{"compound": "AgRuPO5", "space_group": "I4/mmm, no. 139", "method": "r²SCAN+rVV10", "density [g/cm³]": 6.11, "energy above competing phases [meV/atom]": 205, "cohesive energy [eV/atom]": 4.80}
{"compound": "La2CoN2", "space_group": "I4/mmm, no. 139", "method": "r2SCAN meta-GGA", "density [g/cm³]": 7.03, "energy above competing phases [meV/atom]": 57, "cohesive energy [eV/atom]": 5.60, "states at Fermi level [per eV per atom]": 0.34}